Simulation summary

Crystal & Symmetry & Case & Theory & Remark & Result \\
\hline
ordered AlAs$_{0.5}$Sb$_{0.5}$ & No. 160 & shear strain of +2.25% between the [1$\bar{1}$00] and [0001] directions & PET-OMAD-S (machine-learned potential) & - & energy relative to the unstrained cell 1.087 meV/atom; shear stress 0.607 GPa \\
Pd2TeSeS2 & - & sheet, +1% biaxial strain in its plane & DFT-PBE & - & energy relative to the unstrained cell 1.739 meV/atom; mean in-plane stress, positive in tension 0.530 N/m \\
LiO$_6$RbTa$_2$ & No. 38 & (001)-plane biaxial strain: -1% & PET-MAD-S 1.6 (machine-learned potential) & - & energy relative to the unstrained cell 2.792 meV/atom; mean in-plane stress, positive in tension -3.545 GPa \\
NbO$_8$TaY$_2$ & No. 5 & -1.2% [100] uniaxial strain & MACE-MPA-0 (machine-learned potential) & - & energy relative to the unstrained cell 0.966 meV/atom; uniaxial stress, positive in tension -2.064 GPa \\
MoNTi & No. 119 & (001)-plane biaxial strain: +1.6% & PET-OMat-S (machine-learned potential) & - & energy relative to the unstrained cell 5.795 meV/atom; mean in-plane stress, positive in tension 4.561 GPa \\
Fe$_2$MnNi$_9$ & No. 65 & -1.5% biaxial strain in (001), no Poisson relaxation & MEAM (force field) & - & energy relative to the unstrained cell 6.676 meV/atom; mean in-plane stress, positive in tension -6.574 GPa \\
wurtzite zinc sulphide & No. 186 & +1.6% [11$\bar{2}$0] uniaxial strain & DFT (LDA) & - & energy relative to the unstrained cell 1.337 meV/atom; uniaxial stress, positive in tension 1.407 GPa \\
Be$_{12}$Pt & No. 139 & +0.75% [001] uniaxial strain & CHGNet 0.3.0 (machine-learned potential) & - & energy relative to the unstrained cell 0.182 meV/atom; uniaxial stress, positive in tension 0.991 GPa \\
BaO$_9$Sr$_2$Ti$_3$ & No. 164 & +2% biaxial strain in (11$\bar{2}$0), no Poisson relaxation & DFT-PBEsol & doubtful & energy relative to the unstrained cell 12.65 meV/atom \\
ZrTiSi2 & P21/m & +1% biaxial strain in the (010) plane, other dimensions held & MACE-MPA-0 (machine-learned potential) & - & energy relative to the unstrained cell 3.439 meV/atom; mean in-plane stress, positive in tension 3.304 GPa \\
Mg2AsCl & R3m & +3% biaxial strain in the (0001) plane, other dimensions held & DFT-PBEsol & - & energy relative to the unstrained cell 14.62 meV/atom; mean in-plane stress, positive in tension 2.816 GPa \\
IrNbPtTa$_5$ & No. 25 & (100)-plane biaxial strain: -1% & PET-MAD-S 1.6 (machine-learned potential) & - & energy relative to the unstrained cell 4.001 meV/atom; mean in-plane stress, positive in tension -3.870 GPa \\
wurtzite magnesium oxide & No. 186 & +2.25% biaxial strain in (0001), no Poisson relaxation & rigid-ion Morse (force field) & - & energy relative to the unstrained cell 10.36 meV/atom; mean in-plane stress, positive in tension 5.809 GPa \\
lithium orthotellurate (Li$_6$TeO$_6$) & No. 148 & (0001)-plane biaxial strain: +1.2% & PET-OMAD-S (machine-learned potential) & - & energy relative to the unstrained cell 1.150 meV/atom; mean in-plane stress, positive in tension 1.499 GPa \\
1T-tin diselenide & No. 164 & +0.5% [1$\bar{1}$00] uniaxial strain & MACE-MPA-0+D3(BJ) (machine-learned potential) & - & energy relative to the unstrained cell 0.154 meV/atom; uniaxial stress, positive in tension 0.387 GPa \\
AlB$_4$GaMn$_4$ & No. 12 & +1.5% biaxial strain in (010), no Poisson relaxation & DFT-PBE & doubtful & energy relative to the unstrained cell 6.083 meV/atom \\